HSE06 hybrid DFT predicts that C on B's site next to a vacancy of B in BN (F-43m) (charge +1, spin 3/2, about Cs symmetry, nucleus: B with 4 N at 1.53 to 1.58 Å, 1.53 Å from the atom with the most spin, mean of 4 alike) (remark: in a test radical the isotropic part was over 25% off the all-electron value) has an isotropic hyperfine parameter a for ¹¹B of -6.37 MHz and a ¹¹B anisotropic hyperfine constant b (A∥ = a + 2b) of 1.07 MHz.